Simulation summary

We ran PBEsol on LaYGa2O6 (space group R32) and found that its m_e* is 0.51 m₀.